## gas-phase protolysis Co(EtCp)2 + HCOOH → Co(EtCp)(HCOO) + EtCpH, EtCpH: 1-ethylcyclopentadiene
PW6B95-D3(BJ)//ωB97X-D3(BJ) results
remark: the same calculation in ωB97M-V missed its lab check on transition metals' reaction enthalpies; a ground state's spin is unsure
heat of reaction ΔH at 298 K: 28.8 kJ mol⁻¹

## gas-phase silylation Ti(N(CH3)2)2Cl2 + Si2H6 → Ti(N(CH3)2)2(SiH3)Cl + SiH3Cl
PBE0-D3(BJ)//ωB97X-D3(BJ) results
remark: not checked against measurements
heat of reaction ΔH at 298 K: 91.8 kJ mol⁻¹

## the gas-phase abstraction MoHCp(CO)3 + NH2 → MoCp(CO)3 + NH3
PW6B95-D3(BJ)//ωB97X-D3(BJ) results
remark: the same calculation in ωB97M-V missed its lab check on transition metals' reaction enthalpies
heat of reaction ΔH at 298 K: -162.9 kJ mol⁻¹

## vapor-phase conversion of MoH2Cl2 and AlH3 into MoH3Cl and AlH2Cl by exchange of ligands
PW6B95-D3(BJ)//ωB97X-D3(BJ) results
remark: not checked against measurements
heat of reaction ΔH at 298 K: -9.0 kJ mol⁻¹